HSE06 hybrid DFT run on α-quartz silica, interstitial Pt atom (Ptᵢ), total magnetic moment 0 μB for q = 0 and 1 μB for q = -1 (remark: one charge is never the lowest (negative U)) finished: mass-weighted displacement ΔQ between the charge states (0/-1) = 10.51 amu^½ Å, largest displacement of an atom between the charge states (0/-1) = 0.62 Å
HSE06 hybrid DFT run on self-trapped holes (a peroxide at charge +2) in amorphous In-Ga-Zn oxide (In:Ga:Zn = 4:1:1), on atoms within a few Å of an O site at the top of the valence band, originally bonded to Zn at 1.98 Å, In at 2.05 Å, In at 2.13 Å, Fermi level at the conduction band minimum, against the perfect film (remark: a learned potential made the glass; not checked against measurements, and a related check on crystals missed; a single hole may be bound too weakly; one site in one model) finished: formation energy (charge +1) = 1.99 eV
DD-PBE0 on HSE06 geometries run on diamond cubic Si in Fd-3m, interstitial C next to interstitial H, charge 0, spin 1/2, about C1 symmetry, nucleus: Si with 1 C at 1.89 Å and 3 Si at 2.32 to 2.43 Å, 3.15 Å from the atom with the most spin finished: net spin on the atom (in its Voronoi cell) = 0.016 electrons
ωB97M-V without VV10//ωB97X-D3(BJ) run on gaseous AuF, name: gold monofluoride finished: dipole moment = 4.67 D
r2SCAN-D4//ωB97X-D3(BJ) run on gas-phase dissociative ionization e⁻ + AlMe(hfac) → Al(hfac)⁺ + CH3 + 2 e⁻, hfac: hexafluoroacetylacetonato (remark: not checked against measurements) finished: thermochemical threshold energy at 0 K = 10.62 eV
HSE06 on r2SCAN geometries run on reduced-density amorphous InGaZnO₄ (ρ = 4.75 g cm⁻³), Zn atom (bonded to 4 O; 3.52 Å from the defect) at an O vacancy holding one H (charge -1; as H on metal; the missing O was bonded to 1 In and 3 Zn; nearest metals Zn at 1.7 Å, In at 2.0 Å, Zn at 2.3 Å, Zn at 3.1 Å and Zn at 3.2 Å) (remark: such values missed their lab check; a learned potential made the glass; it may ionize in a larger cell; metals trap two of the electrons, and in HSE06 such forms are almost never as stable as charge +1) finished: quadrupole coupling C_Q of ⁶⁷Zn = 39.1 MHz
transition-state theory on optB88-vdW//r2SCAN+rVV10 run on clean (0001) surface of ruthenium, bis(cyclopentadienyl)ruthenium adsorbed on a full inhibitor layer of acetic acid (bound by AcOH → C2H3O2* + ½ H2; 7.6 per nm²), surface cell area 1.57 nm², p = 10 Pa (remark: not checked against measurements; with estimated vibrations) finished: log10 of the equilibrium fractional coverage by the intact molecule, ignoring reactions (250 °C) = -8.7
PBEsol (partly with r2SCAN force constants) + T-matrix and Boltzmann transport run on alpha-gallium oxide in R3̄c, C-on-O substitution (C_O), charge state +4, off-site C (interstitial–vacancy-like), free-carrier scattering neglected, defect concentration 1×10²⁰ cm⁻³ (remark: the same calculation in r2SCAN missed its lab check on dopants that give free carriers; the defect's scattering is probably a little low) finished: mean phonon-defect scattering rate from the force-constant change alone (1.5 THz) = 56 ns⁻¹, mean phonon-defect scattering rate from the force-constant change alone (2 THz) = 250 ns⁻¹, mean phonon-defect scattering rate from the force-constant change alone (3 THz) = 340 ns⁻¹, mean phonon-defect scattering rate from the force-constant change alone (4 THz) = 230 ns⁻¹, mean phonon-defect scattering rate from the force-constant change alone (6 THz) = 230 ns⁻¹, mean phonon-defect scattering rate from the force-constant change alone (8 THz) = 260 ns⁻¹
HSE06 hybrid DFT run on N substituting for Se in an isolated 2H-WSe₂ monolayer biaxially stretched by 4% (remark: a charge is only barely stable) finished: most stable charge with Fermi level in mid gap = 0.00 e, highest stable charge = 1 e, lowest stable charge = -1 e
transition-state theory on ωB97M(2)//PBE0-D3(BJ) run on gas-phase reaction TiCl3(OiPr) → TiHCl3 + Me2CO (remark: not checked against measurements; the saddle lies below the separated products; a structure keeps a stray imaginary mode) finished: log10 of the high-pressure rate constant in s⁻¹ (200 °C) = -10.3, log10 of the high-pressure rate constant in s⁻¹ (300 °C) = -6.1, log10 of the high-pressure rate constant in s⁻¹ (400 °C) = -3.2
LAK on r2SCAN geometries run on amorphous mixed oxide of indium, gallium and zinc in the atomic proportions 1:3:6, O atom (bonded to 1 In and 3 Zn; 3.42 Å from the defect) at an O vacancy (charge +2; the missing O was bonded to 1 Ga and 3 Zn; nearest metals Ga at 2.1 Å, Zn at 2.4 Å, Zn at 2.4 Å, Zn at 2.6 Å and Zn at 2.9 Å) (remark: such values missed their lab check; a learned potential made the glass; includes a lasting rearrangement of the glass) finished: quadrupole coupling C_Q of ¹⁷O = -0.93 MHz
transition-state theory on r2SCAN+rVV10 run on AlN(0001), with NH2 on three in four of the top Al atoms and NH3 on the rest, reaction N-H* + HfCp2Me2 → N-Hf(C5H5)2Me* + CH4 (HfCp2Me2 = bis(cyclopentadienyl)dimethylhafnium), 1.00 nm² cell, gas at 10 Pa (remark: not checked against measurements; the polar slab has an unscreened field; with estimated vibrations) finished: Arrhenius activation energy of desorption of the gaseous product (250 °C) = 0.19 eV, log10 of the prefactor of desorption of the gaseous product in s⁻¹ (250 °C) = 14.1, log10 of the rate constant of desorption of the gaseous product in s⁻¹ (250 °C) = 12.3
DFT-LDA run on ZnO (wurtzite), Mg content 33.3% of cation sites, film orientation (0001), 0% biaxial strain, Zn₃₂Mg₁₆O₄₈ simulation cell, one quasi-random structure (remark: not checked against measurements) finished: lattice constant a = 3.205 Å, lattice constant c = 5.118 Å
transition-state theory on r2SCAN+rVV10 run on amorphous Si₃N₄ with 4.3 NH₂ and 4.3 NH per 100 Å² of surface, hexanethiol adsorbed, lateral cell area: 1.16 nm² (remark: not checked against measurements; one patch of a glass that a learned potential made; the slab has a lower form) finished: Arrhenius activation energy of molecular desorption (250 °C) = 0.76 eV, log10 of the prefactor of molecular desorption in s⁻¹ (250 °C) = 17.9, log10 of the rate constant of molecular desorption in s⁻¹ (150 °C) = 8.8, log10 of the rate constant of molecular desorption in s⁻¹ (250 °C) = 10.5, log10 of the rate constant of molecular desorption in s⁻¹ (350 °C) = 11.7, log10 of the rate constant of molecular desorption in s⁻¹ (450 °C) = 12.5
RPBE run on single Mo adatom at a close-packed step on the W(110) surface (remark: the same calculation in r2SCAN+rVV10 missed its lab check on barriers) finished: hopping barrier on the upper terrace = 0.812 eV, hopping barrier along the step's foot = 0.737 eV, barrier for descending the step by a hop, from its upper edge = 1.835 eV, Ehrlich-Schwoebel barrier by a hop (descent saddle less terrace saddle) = 1.459 eV, barrier for descending the step by exchange, from its upper edge = 1.309 eV, Ehrlich-Schwoebel barrier by exchange (descent saddle less terrace saddle) = 0.932 eV
r2SCAN-D4//ωB97X-D3(BJ) run on gas-phase electron-impact dissociative ionization e + ZrCl₂(NH₂)₂ → ZrCl₂(NH₂)⁺ + NH₂ + 2e (remark: not checked against measurements) finished: thermochemical threshold energy at 0 K = 11.15 eV
ωB97M-V//ωB97X-D3(BJ) run on gaseous c-C4H3F5, name: 1,1,2,2,3-pentafluorocyclobutane (remark: not checked against measurements; the ion is at best metastable) finished: adiabatic electron affinity (the anion is much stretched) = -0.40 eV, anion vertical detachment energy (the anion is much stretched) = 2.81 eV
optB88-vdW//rev-vdW-DF2 run on CH₃N(C)CH* → CH₃NC* + CH* on Co(0001) (remark: not checked against measurements) finished: reaction energy (each species adsorbed separately) = -0.61 eV
r2SCAN meta-GGA run on Al,Ti-codoped polar orthorhombic (Pca2_1) ZrO₂ with Al on 12.5% and Ti on 6.25% of the cation sites and compensating vacancies on 3.12% of the O sites, fully relaxed, single Zr₂₆Al₄Ti₂O₆₂ SQS (remark: not checked against measurements) finished: lattice constant a = 5.280 Å, lattice constant b = 5.002 Å, lattice constant c = 5.090 Å
optB88-vdW//rev-vdW-DF2 run on (201)-oriented iridium monosilicide surface in Pnma, outer planes as cut: Si/Ir/IrSi/IrSi at depths of 0.0/0.4/0.6/1.6 Å, axes: 5.6 × 3.3 × 6.3 Å (remark: not checked against measurements) finished: surface energy = 2.47 J/m2
ωB97M-V//r2SCAN+rVV10 run on hydroxylated m-ZrO₂(1̄11) with 4.5 bridging OH/nm², reaction HfCl4 → HfCl3* + Cl*, lateral cell area: 1.33 nm² (remark: r2SCAN+rVV10 missed its lab check on barriers; an unconfirmed saddle; includes a rearrangement of the surface; the saddle may be that of another motion) finished: activation barrier (from the adsorbed state) = 1.39 eV
r2SCAN meta-GGA run on RhSn₂ in Cmce, r2SCAN-optimized geometry with lattice parameters b < c < a finished: mean Fermi velocity = 6.66 ×10⁵ m/s
RPBE run on Ta₃Be₂ in P4/mbm (remark: not checked against measurements; the phonons aren't converged) finished: electron-phonon coupling constant λ = 0.582, transport electron-phonon coupling constant λ_tr (along a) = 0.591, transport electron-phonon coupling constant λ_tr (along c) = 0.645, logarithmic average phonon energy ω_log = 15.1 meV
CCSD(T)//ωB97X-D3(BJ) run on the gas-phase dissociative ionization e⁻ + TaMeCl2 → TaCl2⁺ + CH3 + 2 e⁻ (remark: not checked against measurements; a ground state's spin is unsure) finished: thermochemical threshold energy at 0 K = 10.78 eV